First-principles data

When YThPd2 [No. 38] is calculated with DFT (r2SCAN), the total magnetic moment per atom is 0.00 μB/atom.

We ran DFT (r2SCAN) on stannite-type Cu2HgGeTe4 and found that its total magnetic moment per atom is 0.00 μB/atom.

When Ti4OsBi2 [No. 140] is calculated with DFT (r2SCAN), the total magnetic moment per atom is 0.00 μB/atom.

We ran DFT (r2SCAN) on ThSiTe [No. 139] and found that its total magnetic moment per atom is 0.00 μB/atom.